## Hf5Sn3 on AlGaN2(000-1)
r2SCAN with HSE06 band edges results
remark: this method failed its lab check
barrier height Φ$_{Bn}$: 1.67 eV
barrier height Φ$_{Bp}$: 2.51 eV

## I4/mmm NbPd3(101) on Pnna GeAsSe(001)
r2SCAN+rVV10 with HSE06 band edges results
remark: this method failed a lab check: a barrier's change between two metals on one substrate
barrier height Φ$_{Bn}$: 1.10 eV
barrier height Φ$_{Bp}$: 1.17 eV

## ZrC on F-terminated diamond(110)
r2SCAN with HSE06 band edges results
remark: this method failed its lab check
barrier height Φ$_{Bn}$: 0.45 eV
barrier height Φ$_{Bp}$: 4.85 eV

## P6/mmm NbB2(10-11) on R-3 ZnGeO3(0001)
r2SCAN+rVV10 with HSE06 band edges results
remark: this method failed a lab check: a barrier's change between two metals on one substrate
barrier height Φ$_{Bn}$: 1.12 eV
barrier height Φ$_{Bp}$: 3.34 eV

## SiGe(110) with a LaPt$_2$ overlayer
r2SCAN with HSE06 band edges results
remark: this method failed its lab check
barrier height Φ$_{Bn}$: 0.72 eV
barrier height Φ$_{Bp}$: 0.31 eV

## PtCoO2 on Ge(001)
r2SCAN with HSE06 band edges results
remark: this method failed its lab check
barrier height Φ$_{Bn}$: 0.30 eV
barrier height Φ$_{Bp}$: 0.36 eV

## CdSe(10-10) with a NiGa overlayer
r2SCAN with HSE06 band edges results
remark: this method failed a lab check: a barrier's change between two contacts on one III–V crystal; this method failed a lab check: a barrier's change between two nitrides or other such compounds on Si or Ge
barrier height Φ$_{Bn}$: 0.14 eV
barrier height Φ$_{Bp}$: 1.28 eV

## Si(001) with an YTe overlayer
r2SCAN with HSE06 band edges results
remark: this method failed its lab check
barrier height Φ$_{Bn}$: 0.22 eV
barrier height Φ$_{Bp}$: 0.90 eV

## R-3m Y2C(0001) on Fm-3m Cs2SnCl6(111)
r2SCAN+rVV10 with HSE06 band edges results
remark: this method failed a lab check: a barrier's change between two metals on one substrate
barrier height Φ$_{Bn}$: -0.43 eV
barrier height Φ$_{Bp}$: 4.35 eV

## Cd(0001) on a wolframite-type ZnWO$_4$(010) substrate
r2SCAN+rVV10 with HSE06 band edges results
barrier height Φ$_{Bn}$: 0.39 eV

## InN(11-20) [P6$_3$mc] contacted by Sn(100) [I4$_1$/amd]
r2SCAN+rVV10 with HSE06 band edges results
remark: this method failed a lab check: a barrier's change between two metals on one substrate
barrier height Φ$_{Bn}$: -0.72 eV
barrier height Φ$_{Bp}$: 1.40 eV

## WSi2 on In2AsP(001)
r2SCAN with HSE06 band edges results
remark: this method failed a lab check: a barrier's change between two contacts on one III–V crystal; this method failed a lab check: a barrier's change between two nitrides or other such compounds on Si or Ge
barrier height Φ$_{Bn}$: 0.01 eV
barrier height Φ$_{Bp}$: 0.74 eV

## LaSi2 on GaAs(001)
r2SCAN with HSE06 band edges results
remark: this method failed a lab check: a barrier's change between two contacts on one III–V crystal; this method failed a lab check: a barrier's change between two nitrides or other such compounds on Si or Ge
barrier height Φ$_{Bn}$: 0.24 eV
barrier height Φ$_{Bp}$: 0.99 eV

## Na(110) on a rhombohedral perovskite-type LaAlO$_3$(10−14) substrate
r2SCAN+rVV10 with HSE06 band edges results
barrier height Φ$_{Bn}$: 0.59 eV

## CoCr$_2$O$_4$(110) [Fd-3m] contacted by FeNi(100) [P4/mmm]
r2SCAN+rVV10 with HSE06 band edges results
remark: this method failed a lab check: a barrier's change between two metals on one substrate
barrier height Φ$_{Bn}$: 1.80 eV
barrier height Φ$_{Bp}$: 2.05 eV

## interfacial Pt_Er in Er$_3$Si$_5$(0001)/Si(111), impurity sheet density 1.3×10¹⁴ cm⁻²
DFT-HSE06 results
remark: another sort of site lies lower; an idealized interface; the same calculation in r2SCAN failed its lab check
n-type Schottky barrier Φ$_{Bn}$: 0.36 eV
Schottky barrier height for holes: 0.79 eV

## amorphous Ti$_{0.7}$Hf$_{0.3}$O$_2$/InP gate stack
r2SCAN with hybrid band edges results
remark: a learned potential made the glass; this method failed its lab check
electron injection barrier: 1.465 eV
hole injection barrier: 2.123 eV

## 3C-SiC(001) with a VIr$_3$ overlayer
r2SCAN with HSE06 band edges results
remark: this method failed its lab check
barrier height Φ$_{Bn}$: 0.67 eV
barrier height Φ$_{Bp}$: 1.55 eV

## InAlAs$_2$(110) with a Ni$_3$Ge overlayer
r2SCAN with HSE06 band edges results
remark: this method failed its lab check
barrier height Φ$_{Bn}$: 0.49 eV
barrier height Φ$_{Bp}$: 0.87 eV

## P42/mnm IrO2(100) on I-42d AgInTe2(110)
r2SCAN+rVV10 with HSE06 band edges results
remark: this method failed a lab check: a barrier's change between two metals on one substrate
barrier height Φ$_{Bn}$: 0.85 eV
barrier height Φ$_{Bp}$: -0.05 eV

## GaN(10-10) with a Pt$_3$Si overlayer
r2SCAN with HSE06 band edges results
remark: this method failed its lab check
barrier height Φ$_{Bn}$: 0.93 eV
barrier height Φ$_{Bp}$: 2.22 eV

## AlInN$_2$(010) [Pmc2$_1$] [wurtzite (10-10)] contacted by MoO$_2$(100) [P4$_2$/mnm]
r2SCAN+rVV10 with HSE06 band edges results
remark: this method failed a lab check: a barrier's change between two metals on one substrate
barrier height Φ$_{Bn}$: 0.92 eV
barrier height Φ$_{Bp}$: 1.59 eV

## Si(111) with a CrSi overlayer, with segregated Ag
r2SCAN with HSE06 band edges results
remark: this method failed its lab check
barrier height Φ$_{Bn}$: 0.56 eV
barrier height Φ$_{Bp}$: 0.56 eV

## Si(001) with a CuSe$_2$ overlayer
r2SCAN with HSE06 band edges results
remark: this method failed its lab check
barrier height Φ$_{Bn}$: 0.00 eV
barrier height Φ$_{Bp}$: 1.12 eV